Computed values

[hybrid DFT (HSE06)] strontium stannate (R-3c), Ag_Sr, x_Ag = 25% (remark: doubtful: the cells may differ in a second way, such as a distortion that only some of them made, so their differences needn't come from the stated change): calculated largest energy gap near the Fermi level = 1.744 eV, calculated energy gap between occupied and unoccupied states = 1.744 eV, maximum local spin moment = 0.379 μ_B; vs experiment: undoped SrSnO3 (perovskite, Pnma): optical gap = 4.06 eV
[hybrid DFT (HSE06)] ClLuO4W (P-1), neutral Lu_i, 28-atom simulation cell: calculated energy gap between occupied and unoccupied states = 0.000 eV, maximum local spin moment = 0.708 μ_B
[DFT (PBEsol)] BaSrCu2Ge6 (Amm2): longitudinal acoustic velocity (polycrystalline average) = 4.346 km/s, shear sound speed (polycrystalline) = 2.445 km/s, θD from the mean sound velocity = 298.3 K
[r2SCAN+rVV10] ordered Hf1.5Zr0.5N (C2/m), neutral V_N (next to 5 Hf and 1 Zr), 36-atom simulation cell, with respect to the elemental phases (remark: doubtful: it includes the strain energy of another functional's geometry): E_f = 4.26 eV
[HSE12] C2CsN5(001) slab (C2/c), thickness t = 6.0 Å: calculated band gap = 6.32 eV
[MS-B86bl] Ga3Al4P2As5 (I-4m2): calculated largest energy gap near the Fermi level = 1.576 eV, calculated energy gap between occupied and unoccupied states = 1.576 eV
[DFT (PBEsol)] MgSn2Y (I4/mmm), neutral Sn_i, 36-atom simulation cell: electronic DOS in a window of about ±0.4 eV centered on the Fermi energy = 0.452 states/eV per atom
[PET-OMat-S (machine-learned potential)] BiInTi6 (Amm2), neutral In_Ti (site 4 of 4), 32-atom simulation cell, with respect to the elemental phases: E_f = 0.47 eV
[DFT (PBEsol)] Ni2Ru6Sc3Y (R3m): electronic DOS in a window of about ±0.4 eV centered on the Fermi energy = 0.852 states/eV per atom, enthalpy of mixing ΔH_mix from the R-3m end members Sc2Ru3Ni and Y2Ru3Ni = 6.035 meV per atom
[HISS] Mg2CdHgTe4 (P3m1), (11-20) surface, 4.6 Å film: calculated Eg (direct) = 3.264 eV
[r2SCAN+SOC] ordered Ta1.5Nb1.5Pt (R32), neutral Pt_Nb, 32-atom simulation cell: electronic DOS in a window of about ±0.4 eV centered on the Fermi energy = 0.847 states/eV per atom
[MS0] AlGa6InSb8 (Fmm2), long dopant–dopant distance (remark: doubtful: it includes the strain energy of another functional's geometry): pair association energy (negative favors association) = -0.002 eV